Simulation summary

SrAgZn3 (space group Cmcm); r2SCAN; shortest Zn–Zn bond length 2.56 angstrom; closest Ag–Zn contact distance 2.64 angstrom; closest Sr–Zn contact distance 3.33 angstrom
orthorhombic plumbous chloride; r2SCAN+rVV10; closest Pb–Cl contact distance 2.92 angstrom
monoclinic Hf5ZrN4 (space group C2/m); r2SCAN; closest Hf–N contact distance 2.23 angstrom; closest Zr–N contact distance 2.25 angstrom
tetragonal BaScMgPt2 (space group I-4m2); r2SCAN; closest Mg–Pt contact distance 2.72 angstrom; closest Sc–Pt contact distance 2.72 angstrom; closest Ba–Pt contact distance 3.43 angstrom
monoclinic AuPS2 (space group Cm); r2SCAN+rVV10; closest P–S contact distance 1.94 angstrom; closest Au–P contact distance 2.37 angstrom
Ra2CuUS5 (space group Cmc21); r2SCAN+rVV10; closest Cu–S contact distance 2.27 angstrom; closest U–S contact distance 2.54 angstrom; closest Ra–S contact distance 3.07 angstrom
tetragonal Sc5Au4Al (space group P4/mmm); r2SCAN; closest Sc–Au contact distance 2.87 angstrom; closest Sc–Al contact distance 2.95 angstrom
tetragonal K2BaGeO4 (space group I-4); r2SCAN; closest Ge–O contact distance 1.77 angstrom; closest Ba–O contact distance 2.52 angstrom; closest K–O contact distance 2.59 angstrom
orthorhombic Na2CoSe2 (space group Ibam); r2SCAN; closest Co–Se contact distance 2.42 angstrom; closest Na–Se contact distance 2.92 angstrom
monoclinic Na2Cu2ThSe4 (space group C2/m); r2SCAN; closest Cu–Se contact distance 2.48 angstrom; closest Th–Se contact distance 2.90 angstrom; closest Na–Se contact distance 2.99 angstrom
C22H28Ag2N4O10S2 (space group P-1); r2SCAN+rVV10; closest O–H contact distance 0.97 angstrom; closest C–H contact distance 1.08 angstrom; closest C–N contact distance 1.34 angstrom; shortest C–C bond length 1.38 angstrom; closest O–S contact distance 1.46 angstrom; closest Ag–N contact distance 2.13 angstrom
monoclinic C6H18Cl4P2W (space group P21/c); r2SCAN+rVV10; closest C–H contact distance 1.09 angstrom; closest C–P contact distance 1.81 angstrom; closest W–Cl contact distance 2.35 angstrom
Ni9AlSn2 (space group P4/mmm); r2SCAN; closest Ni–Al contact distance 2.48 angstrom; shortest Ni–Ni bond length 2.48 angstrom; closest Ni–Sn contact distance 2.58 angstrom
tetragonal CrRhPd2 (space group P4/mmm); r2SCAN; closest Cr–Pd contact distance 2.73 angstrom; closest Rh–Pd contact distance 2.73 angstrom
tetragonal Sr2PdPt3Al4 (space group P-4m2); r2SCAN; closest Pd–Al contact distance 2.52 angstrom; closest Pt–Al contact distance 2.52 angstrom; closest Sr–Pd contact distance 3.31 angstrom
tetragonal Ni5SiAs (space group P4/mmm); r2SCAN; closest Ni–As contact distance 2.34 angstrom; shortest Ni–Ni bond length 2.43 angstrom; closest Ni–Si contact distance 2.43 angstrom
trigonal LaCuI (space group P-3m1); r2SCAN+rVV10; shortest Cu–Cu bond length 2.44 angstrom; closest La–Cu contact distance 3.13 angstrom; closest La–I contact distance 3.30 angstrom
monoclinic Sr3Pd2Al4 (space group C2/m); r2SCAN; closest Pd–Al contact distance 2.50 angstrom; closest Sr–Pd contact distance 3.24 angstrom; closest Sr–Al contact distance 3.34 angstrom
tetragonal MgPdSn4 (space group I4/mcm); r2SCAN; closest Pd–Sn contact distance 2.88 angstrom; closest Mg–Sn contact distance 3.09 angstrom
tetragonal CaY2 (space group I4/mmm); r2SCAN; shortest Y–Y bond length 3.47 angstrom; shortest Ca–Ca bond length 3.78 angstrom
tetragonal MgIr3Ga2 (space group P4/mmm); r2SCAN; closest Ir–Ga contact distance 2.56 angstrom; closest Mg–Ir contact distance 2.69 angstrom
orthorhombic Y5Ni2In4 (space group Pbam); r2SCAN; closest Y–Ni contact distance 2.75 angstrom; closest Ni–In contact distance 2.82 angstrom; closest Y–In contact distance 3.15 angstrom
orthorhombic DyCoGa (space group Pnma); r2SCAN; closest Co–Ga contact distance 2.45 angstrom; closest Dy–Co contact distance 2.84 angstrom
cubic Ho10Mn13C18 (space group I-43m); r2SCAN; shortest C–C bond length 1.39 angstrom; closest Mn–C contact distance 1.86 angstrom; shortest Mn–Mn bond length 2.24 angstrom; closest Ho–C contact distance 2.48 angstrom
KNa4SnSb3 (space group P21/c); r2SCAN+rVV10; closest Sn–Sb contact distance 2.81 angstrom; closest Na–Sb contact distance 3.10 angstrom; closest K–Sb contact distance 3.43 angstrom
Mg3Cu4Ge4 (space group Immm); r2SCAN; closest Cu–Ge contact distance 2.43 angstrom; closest Mg–Ge contact distance 2.83 angstrom
tetragonal MoFeCoNi (space group I-4m2); r2SCAN; closest Fe–Co contact distance 2.56 angstrom; closest Mo–Co contact distance 2.56 angstrom; closest Mo–Ni contact distance 2.56 angstrom
orthorhombic VWMo4 (space group Cmmm); r2SCAN; closest V–Mo contact distance 2.70 angstrom; closest W–Mo contact distance 2.70 angstrom
monoclinic TlAgFeCl5 (space group C2/c); r2SCAN+U+rVV10; closest Fe–Cl contact distance 2.21 angstrom; closest Ag–Cl contact distance 2.43 angstrom; closest Tl–Cl contact distance 3.00 angstrom
monoclinic C5H5BrCuN3O2 (space group P21/c); r2SCAN+rVV10; closest Cu–Br contact distance 2.45 angstrom
Cu3Ga2Cr12Se24 (space group I-4m2); r2SCAN; closest Cu–Se contact distance 2.38 angstrom; closest Ga–Se contact distance 2.41 angstrom; closest Cr–Se contact distance 2.47 angstrom
rhombohedral La3Ir8Sn (space group R3m); r2SCAN; shortest Ir–Ir bond length 2.66 angstrom; closest Ir–Sn contact distance 2.98 angstrom; closest La–Ir contact distance 3.10 angstrom